{"formula": "OH/H-terminated Si(100)-(2×1) (one of each per dimer, all OH on the same side of the dimer row)", "case": "O atom (in a molecule with no bond to the surface; bonded to H and S; donating an H bond to O) of intact adsorbed MeSO3H, surface coverage 0.85 nm⁻²", "xc": "PBEsol ΔSCF on r²SCAN+rVV10 geometries", "remark": "not checked against measurements; the surface is metastable, as it has a lower form; at best metastable, as a reacted form is lower", "core-level O 1s binding-energy shift (relative to O bonded to H and S in gaseous MeSO3H) [eV]": -2.16}
{"formula": "palladium replacing one host atom in the outermost plane of the ruthenium (10-10) surface", "xc": "BEEF-vdW on rescaled rev-vdW-DF2 geometries", "remark": "the same calculation in rev-vdW-DF2 missed its lab check on pure metals", "reaction energy ΔE for host + Pd(s) → Pd-substituted host + Ru(s) [eV]": -0.39, "solute segregation energy (zero at the corresponding site 4.6 Å deep, negative where this site is more stable) [eV]": -0.92}